First-principles data

Crystal & Case & Method & Remark & Result \\
\hline
Al(111) (clean surface) & C atom (in C11H10Co2O5; bonded to 2 C and 2 Co) of the adsorbed product of the step CCTBA → CO* + C11H10Co2O5* (CCTBA dissociates at its Co-C bond), adsorbed at an areal density of 0.91/nm² & r²SCAN+rVV10 & the product may have lower forms & shortest bond length C-C 1.33 Å; longest bond length C-C 1.51 Å; shortest bond length C-Co 1.98 Å; longest bond length C-Co 2.04 Å; height above the adsorbate-free surface's top heavy atom 4.0 Å \\
β-Si$_3$N$_4$ (10$\bar{1}$0) surface without adsorbates & C atom (bonded to 2 C and N) of intact adsorbed aniline, adsorbed at an areal density of 0.76/nm² & r²SCAN+rVV10 & at best metastable, as a reacted form is lower; a bond of the surface opens & shortest bond length C-C 1.38 Å; longest bond length C-C 1.40 Å; bond length C-N 1.46 Å; height above the adsorbate-free surface's top heavy atom 2.5 Å \\